Computed values

formula	system	functional	remark	result
α-In<sub>2</sub>Se<sub>3</sub>-like In<sub>2</sub>Te<sub>3</sub> homobilayer in AbBcA BaCcB registry (bottom layer tetrahedral side down, top layer tetrahedral side up)	sites labeled bottom to top, uppercase for anions and lowercase for cations	HSE06 on r2SCAN+rVV10 geometries	not checked against measurements; a layer's own planes slip at some shifts, so it may keep its form only by symmetry	calculated energy band gap 1.07 eV
B-doped β-Ga<sub>2</sub>O<sub>3</sub> (C2/m, 1.67% of Ga sites substituted, 6.3×10²⁰ cm⁻³)	periodic array of neutral dopants, site beside 4 O, at the undoped r2SCAN lattice, a competing form, site symmetry m	r2SCAN	not checked against measurements	energy relative to the preferred form with site symmetry m 0.13 eV; average first-shell distance around boron 1.534 Å; minimum nearest-neighbor bond length d<sub>min</sub> of B 1.510 Å; longest B nearest-neighbor bond length 1.596 Å; B off-centering distance 0.05 Å
amorphous HfO<sub>2</sub> with 6.7 F atoms/nm²	intact adsorbed HfCp(NMe2)3, adsorbed at an areal density of 0.84/nm²	r2SCAN on r2SCAN+rVV10 geometries	one small patch, and a learned potential made the glass; the surface is metastable, as it has a lower form	adsorbate-induced VL shift vs. the surface before adsorption -1.31 eV
isolated slab with 5 metal-atom layers built from bulk ferroelectric Pca21 ZrO<sub>2</sub> in the (111) orientation	polar axis along c, 1 HCl adsorbed on each surface per 46 Å² cell	r2SCAN+rVV10	not checked against measurements; it may have no barrier to the lower form; only metastable	relative change in interlayer spacing from the bulk value for cation layers 1 and 2 (layer 1 at the positive face of the polarisation) -1.4 %; relative change in interlayer spacing from the bulk value for cation layers 2 and 3 (layer 1 at the positive face of the polarisation) 0.9 %; relative change in interlayer spacing from the bulk value for cation layers 4 and 5 (layer 1 at the positive face of the polarisation) 0.3 %
clean GaN(10-10)	reaction NH3(g) → NH2* + H* (dissociative adsorption; NH2 goes to the B atom and H to the N atom) at two bonded surface atoms (bare B and bare N), 1.32 nm² cell	r2SCAN+rVV10	-	QTAIM (Bader) charge of the reacting B atom at the transition state 2.24 e; QTAIM (Bader) charge of the reacting H atom at the transition state 0.50 e
amorphous 1:1:2 indium-gallium-zinc oxide	Zn atom (bonded to 4 O at 1.87 to 2.01 Å), non-defective cell, melt-quench realization 7	LAK on r2SCAN geometries	such values missed their lab check; a learned potential made the glass	C_Q(⁶⁷Zn) -23.2 MHz
amorphous gallium zinc oxide with an atomic Ga:Zn ratio of 1:1	O atom (bonded to 2 Ga and 1 Zn at 1.84 to 1.99 Å) (the higher in coupling of 2 such), non-defective cell, melt-quench realization 6	LAK on r2SCAN geometries	such values missed their lab check; a learned potential made the glass	¹⁷O C_Q 4.93 MHz
the aqueous cleavage of the Si-C bond of SiF3-CH2Cl (a cluster model of a low-k film, as made or after a plasma) by acid hydrolysis with H3O⁺	3 further explicit waters, etchant at 1 mol/L, associative path	ωB97M-V/SMD//B3LYP-D4	this method missed its lab check; the change with temperature is unreliable; probably too high, as the hydronium must stay beside the bond	Gibbs free energy of activation ΔG‡ at 80 °C for the greatest climb from the reactants or any previously reached minimum 191.6 kJ mol⁻¹; common logarithm of the transition-state theory (TST) rate per bond per second in 1 molar etchant at 80 °C -15.5; Gibbs free energy of activation ΔG‡ at 160 °C for the greatest climb from the reactants or any previously reached minimum 208.7 kJ mol⁻¹; common logarithm of the transition-state theory (TST) rate per bond per second in 1 molar etchant at 160 °C -12.2
reaction CoCp2* → Co(Cp)* + (Cp)* on Co/Si-terminated CoSi(100) precovered with 1.9 (Cp) per nm²	supercell area of 1.56 nm²	harmonic transition-state theory on RPBE//rev-vdW-DF2	a lower path may have been missed; DFT didn't follow the whole path; may be too fast, as any rise to the separated fragments isn't counted	log10 k<sub>f</sub>(200 °C) in s⁻¹ -13.8; log10 k<sub>f</sub>(300 °C) in s⁻¹ -9.3; log10 k<sub>f</sub>(400 °C) in s⁻¹ -6.1; log10(reaction probability per collision from the gas) at 300 °C, site blocking by the layer ignored -28.2
normal-density amorphous SiO<sub>2</sub> generated by bond switching	reaction Si-O + H2 → Si-H + H-O of one molecule with one Si-O bond, reacted configuration for one typical 1.61 Å bond, starting first shell of attacked Si: 4 O, of departing O: 2 Si, starting angle at O 146°	r2SCAN+rVV10	the glass is a bond-switching model	Bader atomic charge Q of the attacked silicon centre 3.12 e; net Bader charge on the departing O -1.44 e; q<sub>Bader</sub>(attacking H of the molecule) -0.65 e; q<sub>Bader</sub>(transferred H) 0.64 e
AlCl2I at Al-terminated ZrAl3(110) (D0₂₃ phase)	-	RPBE//rev-vdW-DF2	the same calculation in rev-vdW-DF2 missed its lab check on binding energies	Gibbs adsorption energy within the harmonic approximation at 200 °C and 10 Pa -0.10 eV; Gibbs adsorption energy within the harmonic approximation at 300 °C and 10 Pa 0.17 eV; Gibbs adsorption energy within the harmonic approximation at 400 °C and 10 Pa 0.43 eV
NbOI<sub>2</sub>-type TaOFCl monolayer, F above / Cl below	structure relaxed starting from a polar configuration	r2SCAN+rVV10	not checked against measurements; it has no polar well	distance between the top and bottom atomic planes 3.53 Å; electrostatic potential difference (top vacuum minus bottom vacuum) -1.079 V
zircon (ZrSiO<sub>4</sub>)	H-P pair (H<sub>i</sub>–P<sub>Si</sub>), ground-state configuration in each charge state	r2SCAN	not checked against measurements	lowest principal elastic dipole moment at charge -2 and E<sub>F</sub> = E<sub>v</sub> (positive sign: defect expands the lattice) 5.1 eV; median eigenvalue of P<sub>ij</sub> for q = -2 and E<sub>F</sub> = E<sub>v</sub> (positive = lattice expansion) 8.2 eV; elastic dipole tensor, max. principal value (q = -2, E<sub>F</sub> at VBM, > 0 for expansion) 26.9 eV
bare (110)-oriented GaAs substrate	etch step (*As)2(*AsH)GaBr → the surface without it + GaBr(g) (GaBr leaving; once the site has reacted with 1 HBr), cell area 1.35 nm²	rev-vdW-DF2//r2SCAN+rVV10	not checked against measurements; a spin crossing wasn't calculated; it's only for a move to another site; the saddle may be that of another motion	overall activation barrier including desorption (largest uphill energy difference from any state to a later one) 2.24 eV
H interstitial in amorphous InGaZnO<sub>4</sub>	model 7 (168 atoms/cell)	r2SCAN + transition-state theory	a learned potential made the glass; the activation energy is too high, to judge by measurements	E<sub>a</sub> of defect diffusion in charge state +1, 100–400 °C 0.99 eV; log10 of the diffusion pre-exponential factor D<sub>0</sub> in cm²/s, charge state +1, 100 to 400 °C -2.5
Si<sub>2</sub>Cl<sub>6</sub>* → 2 SiCl<sub>3</sub>* on Si-terminated TaSi<sub>2</sub>(10-12) with 6.5 CH<sub>3</sub>/nm² preadsorbed	supercell area of 1.53 nm²	r2SCAN+rVV10//rev-vdW-DF2	the same calculation in rev-vdW-DF2 missed its lab check on clean surfaces' barriers; the surface itself rearranges; the barrier may be too low, as DFT didn't follow the whole path	barrier height from the adsorbed reactant to the transition state 2.49 eV; energy of the activated complex relative to the reactant in the gas phase 1.92 eV